Calculated properties

Task: estimate the LDA result for LiYTe2 (R-3m).
Answer: θ_D from the mean sound velocity 230.2 K

Task: estimate the PBEsol result for MgGeS3 (R-3).
Answer: θ_D from the mean sound velocity 393.5 K